First-principles data

formula	symmetry	system	theory	remark	isotropic hyperfine parameter a for ¹⁸³W [MHz]
monoclinic hafnium oxide	P2_1/c	substitutional Sn impurity at the Hf site neighboring a substitutional W impurity at the Hf site, charge 0, spin 1, about C1 symmetry, nucleus: W with 7 O at 2.02 to 2.19 Å, part of the defect and with the most spin	hybrid DFT (HSE06)	transition-metal guests' couplings missed their lab check; much of the isotropic part may be the PAW potential's error; the PAW potential made test molecules' isotropic parts too large; the orbital term is left out, and may be large; the isotropic part lacks core polarization; in a test radical the isotropic part was over 25% off the all-electron value	-178
ordered Hf0.5Zr0.5O2	Pc	substitutional W impurity at the Hf site neighboring the O self-interstitial, polar orthorhombic phase, Hf and Zr in alternate (001) planes, charge +1, spin 1/2, about C1 symmetry, nucleus: W with 7 O at 1.91 to 2.10 Å, part of the defect, 1.95 Å from the atom with the most spin	hybrid DFT (HSE06)	transition-metal guests' couplings missed their lab check; this charge is never the stable one; the PAW potential made test molecules' isotropic parts too large; the isotropic part lacks core polarization; in a test radical the isotropic part was over 25% off the all-electron value	-32.6